{"compound": "H atom transfer from adsorbed CHNH to the Si-terminated (112) surface of tetragonal WSi2, leaving HCN*", "method": "harmonic transition-state theory on r2SCAN+rVV10//rev-vdW-DF2", "remark": "the same calculation in rev-vdW-DF2 missed its lab check on barriers; the surface itself rearranges", "log10 of the backward rate constant in s⁻¹ (300 °C, per site at unit coverages)": 0.7}
{"compound": "F atom transfer from adsorbed SiFI2 to the Si-terminated (112) surface of tetragonal MoSi2, leaving SiI2*", "method": "harmonic transition-state theory on rev-vdW-DF2", "remark": "this method missed its lab check on barriers; a pose with a barely broken bond is lower; only an estimate, as no saddle converged", "log10 of the backward rate constant in s⁻¹ (300 °C, per site at unit coverages)": 5.8}
{"compound": "dissociation of adsorbed SiClCH2CHCH2 into adsorbed SiCH2CHCH2 and Cl on the Ni/Si-terminated NiSi(111) surface", "method": "harmonic transition-state theory on optB88-vdW//rev-vdW-DF2", "remark": "the same calculation in rev-vdW-DF2 missed its lab check on barriers; a pose that displaces a surface atom is lower", "log10 of the backward rate constant in s⁻¹ (300 °C, per site at unit coverages)": 9.1}
{"compound": "Mo(CO)(NO)(a) → Mo(NO)(a) + CO(a) on the molybdenum (110) surface", "method": "harmonic transition-state theory on r2SCAN+rVV10//rev-vdW-DF2", "remark": "the same calculation in rev-vdW-DF2 missed its lab check on barriers; a ligand is bound by another atom than usual", "log10 of the backward rate constant in s⁻¹ (300 °C, per site at unit coverages)": 7.0}